Computed values

- gaseous RuCl3(OH), name: trichloro(hydroxo)ruthenium: ωB97X-D3(BJ) distance from the Ru centre to the nearest ligand Cl atom 2.166 Å, maximum centre-to-ligand Ru–Cl distance 2.215 Å, Ru–O interatomic distance 1.804 Å, minimum Cl-Ru-Cl angle 99 deg, ∠(Cl–Ru–Cl)_max 119 deg, smallest chlorine–ruthenium–oxygen angle 95 deg